Sn2TiTe2Se4 (space group C2/m) by mBEEF -> calculated band gap 0.0 eV
Be2SeTe (space group I-42d) by WC -> calculated band gap 3.6 eV
Cd2 Mg1 S1 Se2 (010) (space group Imm2, No. 44), 12.6-Å-thick slab by HSE06 hybrid DFT -> calculated band gap 2.6 eV
F1 Se1 Te1 (space group P-1, No. 2), 2D form, N = 3 layers by HSE06+D3(BJ) -> calculated band gap 0.0 eV
C4 Ti2 V1 W1 (space group R3m, No. 160) by HSE06 hybrid DFT -> calculated band gap 0.0 eV
SnGe3 (space group R-3), (11-20) surface, 10.3 Å film by BLYP -> calculated band gap 0.0 eV
Bi1 Hf1 Sb1 Zr1 (11-20) (space group P-3m1, No. 164), 8.2-Å-thick slab by DFT-LDA -> calculated band gap 0.0 eV
Au1 Nb5 Pd4 (110) (space group P4/mmm, No. 123), 3.9-Å-thick slab by HSE06 hybrid DFT -> calculated band gap 0.0 eV
Cu8 Se1 (100) (space group I4/mmm, No. 139), 15.6-Å-thick slab by HSE06 hybrid DFT -> calculated band gap 0.0 eV
Ag1 Au1 Mg2 O4 (space group Cmmm, No. 65) by LDA (VWN) -> calculated band gap 0.0 eV
TiMoSi4 (space group C2/m), (110) surface, 10.1 Å film by r2SCAN meta-GGA -> calculated band gap 0.0 eV
Cd1 Pb4 S1 Se3 Te1 (space group Pm, No. 6) by r2SCAN meta-GGA -> calculated band gap 0.7 eV